Simulation summary

| Crystal | Symmetry | Method | me* [m_0] |
|---|---|---|---|
| YBiO2Cl2 | Imma | r²SCAN+D4 | 0.59 |
| LiBiF6 | R-3 | r²SCAN+rVV10 | 1.29 |